First-principles data

(1,3-cyclohexadiene)(p-cymene)ruthenium adsorbed on a full inhibitor layer of butanethiol (bound by BuSH → C4H9S* + ½ H2; 5.6 per nm²), less one molecule per cell, on bare (100) face of TiN (lateral cell area 1.78 nm², under 10 Pa of gas) was studied in transition-state theory on r2SCAN+rVV10 (remark: not checked against measurements; the reference layer relaxed to a lower form; with estimated vibrations), where its log10 of the equilibrium fractional coverage by the intact molecule, ignoring reactions (250 °C) equals -9.3.

Within transition-state theory on optB88-vdW//r2SCAN+rVV10, the reaction Ru(tmm)(CO)3 → RuC7H6O3* (in which the surface's O-H bond parts; Ru(tmm)(CO)3 = tricarbonyl(trimethylenemethane)ruthenium) on hydroxyl-covered hexagonal La<sub>2</sub>O<sub>3</sub>(0001) (OH coverage 10.0 nm⁻²) (lateral cell area 1.20 nm², under 10 Pa of gas) (remark: r2SCAN+rVV10 missed its lab check on sticking probabilities; includes a rearrangement of the surface; the slab has a lower form; the surface has many forms, and lower ones may exist) is found to have a Arrhenius activation energy of the reaction from the adsorbed state (250 °C) of 0.55 eV, a log10 of the rate constant of the reaction from the adsorbed state in s⁻¹ (250 °C) of 6.5 and a log10 of the forward rate per site in s⁻¹, ignoring the reverse reaction (250 °C) of 0.2.

Within transition-state theory on rev-vdW-DF2//r2SCAN+rVV10, the reaction HfCl4 → HfCl3* + Cl* (opening one of the surface's Si-O bonds) on α-cristobalite SiO<sub>2</sub>(101) surface with 4.9 OCH<sub>3</sub> groups per nm² (lateral cell area 1.63 nm², under 10 Pa of gas) (remark: this method missed its lab check on sticking probabilities; a higher saddle may lie on the way; the product can fall back, so it assumes a further step that takes 1 s; with estimated vibrations) is found to have a log10 of the net rate per site in s⁻¹, ignoring competing reactions (150 °C) of -24.3, a log10 of the net rate per site in s⁻¹, ignoring competing reactions (250 °C) of -22.5, a log10 of the net rate per site in s⁻¹, ignoring competing reactions (350 °C) of -21.3 and a log10 of the net rate per site in s⁻¹, ignoring competing reactions (450 °C) of -20.4.

HfCl4 adsorbed on a full inhibitor layer of butylphosphonic acid (bound by BuPO3H2 → PC4H10O3* + ½ H2; 4.8 per nm²) on clean (111) surface of platinum (lateral cell area 1.67 nm², under 10 Pa of gas) was studied in transition-state theory on rev-vdW-DF2//r2SCAN+rVV10 (remark: not checked against measurements; with estimated vibrations), where its log10 of the equilibrium fractional coverage by the intact molecule, ignoring reactions (250 °C) equals -6.8.

The reaction HfCl4 → HfCl3* + Cl* at a full inhibitor layer of (dimethylamino)trimethylsilane (bound by SiMe3(NMe2) → SiC5H14N* + ½ H2; 2.2 per nm²) on clean (10-10) surface of ruthenium (lateral cell area 0.92 nm², under 10 Pa of gas) was studied in transition-state theory on r2SCAN+rVV10 (remark: not checked against measurements; from a constrained structure, not a true saddle; r2SCAN+rVV10's magnetism here may be an artefact; the rate leaves out the wait in a deeper state, so may be far too fast; the top may be a constrained point on the way into the layer; with estimated vibrations), where its log10 of the net rate per site in s⁻¹, ignoring competing reactions (150 °C) equals 4.0, its log10 of the net rate per site in s⁻¹, ignoring competing reactions (250 °C) equals 3.5 and its log10 of the net rate per site in s⁻¹, ignoring competing reactions (350 °C) equals 2.9.

The reaction Si2H6 → SiH2(SiH3)* + H* on dimerized Ge(100)-(2×1) surface saturated with one H atom per dimer atom (simulation cell cross-section 1.28 nm²) was studied in HSE06-D3(BJ)//r2SCAN+rVV10 with a ωB97M-V cluster correction (remark: r2SCAN+rVV10 missed its lab check on barriers), where its transition-state energy (relative to the separated reactants) equals 1.60 eV.

Within RPBE//r2SCAN+rVV10, the reaction RuCp2 → Ru(C5H5)* + C5H5* (RuCp2 = bis(cyclopentadienyl)ruthenium) on disordered RuO<sub>2</sub>/Ru(0001) with 3.8 OH nm⁻², a stand-in for ruthenium's native oxide (simulation cell cross-section 1.57 nm²) (remark: r2SCAN+rVV10 missed its lab check on barriers; a lower path may exist; a structure isn't fully relaxed; its electronic state is in doubt; one patch of a glass that a learned potential made; the saddle may be that of another motion) is found to have an activation barrier (from the adsorbed state) of 1.84 eV and a transition-state energy (relative to the separated reactants) of 2.25 eV.

Si2Cl6 adsorbed on a full inhibitor layer of aniline (bound by aniline → C6H6N* + ½ H2; 5.4 per nm²), less one molecule per cell, on clean (111) surface of copper (simulation cell cross-section 1.48 nm²) was studied in optB88-vdW//r2SCAN+rVV10 (remark: not checked against measurements), where its molecular adsorption energy (negative if bound) equals -0.52 eV.